monoclinic Ta12MoO33 in No. 5 / r2SCAN meta-GGA (remark: signs depend on the cell's orientation) / electro-optic coefficient r61 0.01 pm/V / electro-optic coefficient r52 -0.01 pm/V